W4NbS8Se2 (Cm), nanosheet, 2 layers; DFT (r2SCAN); WF: 5.77 eV
Heusler InPd2Mn, (110) slab, 8.9 Å film; DFT-PBEsol; WF: 4.58 eV
Al2Cu3Ag2 (C2/m), (001) slab, 13.8 Å film; DFT (r2SCAN); WF: 4.22 eV
Ni3Cu (P4/mmm), (110) surface, 7.0 Å film; vdW-DF-cx; WF: 4.76 eV
Hf3ZrCN2 (R3m), (11-20) surface, 6.4 Å film; hybrid DFT (HSE06); WF: 3.29 eV
CaPtGa2 (Cmcm), (001) surface, 3.5 Å film; BEEF-vdW; WF: 3.77 eV
Co3Nb (Pmmn), (100) slab, 8.2 Å film; DFT (r2SCAN); WF: 4.63 eV
Al2Pd8Hf (Immm), (001) slab, 18.2 Å film; DFT-PBEsol; WF: 4.81 eV
MoW6 (I4/mmm), (100) slab, 6.3 Å film; hybrid DFT (HSE06) (remark: doubtful: the cells may differ in a second way, such as a distortion that only some of them made, so their differences needn't come from the stated change); WF: 3.94 eV
HfN (hafnium(III) nitride) (P63/mmc), (10-10) slab, 10.8 Å film; DFT-PBEsol; WF: 3.80 eV [experiment: HfN (Fm-3m): work function = 3.7 eV]
CuRuMo2 (P4mm), (110) slab, 6.7 Å film; hybrid DFT (HSE06); WF: 5.04 eV
L12 Rh3Ti, (111) slab, 6.6 Å film; MS-PBEl; WF: 4.73 eV